formula; system; functional; minimum C-Mo distance [angstrom]; average Bader charge of the C solute atoms [e]; average Voronoi volume per C solute atom [Å3]
C at the asymmetric 33.6° grain boundary (-2 -13 5)/(-3 -3 2) (Σ33) in bcc Mo; lowest arrangement found, 1.43 solute atoms per nm²; DFT (r2SCAN); 2.19; -1.50; 10.6